{"formula": "ZrC", "sg": "Fm-3m", "case": "K on Zr's site", "xc": "optB86b-vdW on r2SCAN geometries", "remark": "not checked against measurements", "K impurity formation energy, referenced to bulk K and bulk Zr [eV]": 9.30}
{"formula": "Si2 Zr1", "sg": "Cmcm", "case": "magnesium dopant on a zirconium site", "xc": "RPBE on r2SCAN geometries", "remark": "not checked against measurements", "Mg impurity formation energy, referenced to bulk Mg and bulk Zr [eV]": 2.71}
{"formula": "B2 Nb1", "sg": "P6/mmm", "case": "zinc in an interstitial position", "xc": "r2SCAN meta-GGA", "remark": "not checked against measurements; the ideal crystal is unstable in this method; it pushes an atom of B off its site", "solution energy of Zn relative to bulk Zn [eV]": 7.37}
{"formula": "amorphous Ru50Zr50 with one added Sb atom", "case": "geometry-optimized from the largest cavities, site average", "xc": "RPBE on r2SCAN geometries", "remark": "not checked against measurements; a learned potential made the glass", "solution energy referenced to bulk Sb [eV]": -0.20, "E_sol at the TS of the minimum-barrier hop (vs. bulk Sb) [eV]": 0.93}
{"formula": "Al2 Au1", "sg": "Fm-3m", "case": "calcium dopant on an aluminum site", "xc": "RPBE on r2SCAN geometries", "remark": "not checked against measurements; may not be converged with the cell's size", "Ca impurity formation energy, referenced to bulk Ca and bulk Al [eV]": 0.71}
{"formula": "C1 Ta1", "sg": "Fm-3m", "case": "cadmium dopant on a carbon site, Δμi ≤ 0 and vacancy E_f ≥ 0 as the only bounds on the rich limits, no limits from other compounds", "xc": "r2SCAN meta-GGA", "remark": "not checked against measurements", "dissolution energy of Cd from bulk Cd (Ta-rich) [eV]": 7.08, "dissolution energy of Cd from bulk Cd (C-rich) [eV]": 7.71}
{"formula": "Al1 Ni3", "sg": "Pm-3m", "case": "one S atom captured by the Ni monovacancy, S coordinated by 8 Ni and 4 Al, vacancy formation energy included, S from H2S releasing H2, removed Ni referenced to elemental Ni", "xc": "PBEsol on rescaled r2SCAN geometries", "remark": "not checked against measurements; run without spin, though r2SCAN would give the crystal moments", "E_sol (no ZPE) [eV]": 0.20, "ZPE-corrected solution energy (ZPE from r2SCAN) [eV]": 0.09}
{"formula": "Nb2N", "sg": "P-31m", "case": "Ga on Nb's site", "xc": "r2SCAN meta-GGA", "remark": "not checked against measurements", "Ga impurity formation energy, referenced to bulk Ga and bulk Nb [eV]": 2.30}
{"formula": "Mo1 Si2", "sg": "I4/mmm", "case": "one S atom captured by the Si monovacancy, S coordination: 5 Mo + 9 Si, vacancy E_f included, S ref.: H2S with H2 evolved, Si ref.: pure element", "xc": "r2SCAN meta-GGA", "remark": "not checked against measurements; vacancy energies converge slowly with the cell's size in this crystal", "E_sol (no ZPE) [eV]": 1.83, "ZPE-corrected solution energy [eV]": 1.75}
{"formula": "Al1 Sc1", "sg": "Pm-3m", "case": "zirconium dopant on an aluminum site, Δμi ≤ 0 and vacancy E_f ≥ 0 as the only bounds on the rich limits, no limits from other compounds", "xc": "PBEsol on r2SCAN geometries", "remark": "not checked against measurements", "dissolution energy of Zr from bulk Zr (Sc-rich) [eV]": -0.21, "dissolution energy of Zr from bulk Zr (Al-rich) [eV]": 0.72}
{"formula": "an extra Ag atom in amorphous Si3N4", "case": "charge +2, Fermi level at mid-gap, mean over cells' lowest sites", "xc": "HSE06 on r2SCAN geometries", "remark": "not checked against measurements; a learned potential made the glass; charge or spin leaves the guest in some cells; the guest binds to a flaw of the glass in some cells", "dissolution energy with respect to a free Ag atom [eV]": 1.11}
{"formula": "amorphous La2O3 with one added Zn atom", "case": "charge state q = +2, electron chemical potential at midgap, average over the cells' most stable sites", "xc": "r2SCAN meta-GGA", "remark": "not checked against measurements; a learned potential made the glass; the glass settled further in some cells", "solution energy referenced to bulk Zn [eV]": -0.35, "dissolution energy with respect to a free Zn atom [eV]": -1.82}
{"formula": "interstitial Ag in a-SiCN:H with 39 at.% H", "case": "charge state q = +1, electron chemical potential at midgap, average over the cells' most stable sites", "xc": "r2SCAN+rVV10 on r2SCAN geometries", "remark": "not checked against measurements; the glass is a bond-switching model; the glass settled further in some cells", "solution energy referenced to bulk Ag [eV]": 2.12, "dissolution energy with respect to a free Ag atom [eV]": -1.05}
{"formula": "Si2 Ta1", "sg": "P6222", "case": "one O atom captured by the Ta monovacancy, oxygen absorbed from gaseous O2 at a site bordered by 3 Si, counting the cost of creating the vacancy by moving one Ta to its elemental phase", "xc": "PBEsol on rescaled r2SCAN geometries", "remark": "not checked against measurements", "E_sol (no ZPE) [eV]": 1.40, "ZPE-corrected solution energy (ZPE from r2SCAN) [eV]": 1.43}
{"formula": "Co1 Si2", "sg": "Fm-3m", "case": "palladium dopant on a cobalt site, Δμi ≤ 0 and vacancy E_f ≥ 0 as the only bounds on the rich limits, no limits from other compounds", "xc": "RPBE on r2SCAN geometries", "remark": "not checked against measurements", "dissolution energy of Pd from bulk Pd (Co-rich) [eV]": 0.61, "dissolution energy of Pd from bulk Pd (Si-rich) [eV]": -0.63}
{"formula": "Nb", "sg": "Im-3m", "case": "substitutional hafnium dopant", "xc": "PBEsol on r2SCAN geometries", "remark": "not checked against measurements", "solution energy of Hf relative to bulk Hf [eV]": 0.23}
{"formula": "N3 Ta4", "sg": "I4/mmm", "case": "silicon dopant on a nitrogen site, B1-derived structure with ordered vacancies, energetically preferred inequivalent site", "xc": "RPBE on r2SCAN geometries", "remark": "not checked against measurements", "heat of solution of silicon (references: bulk Si, N2) [eV]": 4.73}
{"formula": "Al1 Rh1", "sg": "Pm-3m", "case": "molybdenum dopant on a rhodium site, Δμi ≤ 0 and vacancy E_f ≥ 0 as the only bounds on the rich limits, no limits from other compounds", "xc": "PBEsol on r2SCAN geometries", "remark": "not checked against measurements", "dissolution energy of Mo from bulk Mo (Rh-rich) [eV]": 2.16, "dissolution energy of Mo from bulk Mo (Al-rich) [eV]": 0.23}
{"formula": "interstitial Y in organosilicate glass (SiCOH) with CH2 making up a quarter of the inter-silicon bridges", "case": "charge state q = +3, electron chemical potential at midgap, average over the cells' most stable sites", "xc": "DD-PBE0 on r2SCAN geometries", "remark": "not checked against measurements; the glass is a bond-switching model", "dissolution energy with respect to a free Y atom [eV]": -2.47}
{"formula": "NbAl3", "sg": "I4/mmm", "case": "Ge on Nb's site", "xc": "RPBE on r2SCAN geometries", "remark": "not checked against measurements", "Ge impurity formation energy, referenced to bulk Ge and bulk Nb [eV]": 3.76}
{"formula": "amorphous Ti47N33O20 with one added In atom", "case": "geometry-optimized from the largest cavities, site average", "xc": "RPBE on r2SCAN geometries", "remark": "not checked against measurements; a learned potential made the glass; the glass settled further at some sites", "solution energy referenced to bulk In [eV]": 1.88}
{"formula": "N1 Nb1", "sg": "P-6m2", "case": "hafnium dopant on a niobium site", "xc": "optB86b-vdW on r2SCAN geometries", "remark": "not checked against measurements", "Hf impurity formation energy, referenced to bulk Hf and bulk Nb [eV]": -0.39}
{"formula": "amorphous NbN with one added K atom", "case": "geometry-optimized from the largest cavities, site average", "xc": "PBEsol on r2SCAN geometries", "remark": "not checked against measurements; a learned potential made the glass; the glass settled further at some sites", "solution energy referenced to bulk K [eV]": 2.05}
{"formula": "Al", "sg": "Fm-3m", "case": "Ga on Al's site", "xc": "r2SCAN meta-GGA", "remark": "not checked against measurements", "solution energy of Ga relative to bulk Ga [eV]": 0.21}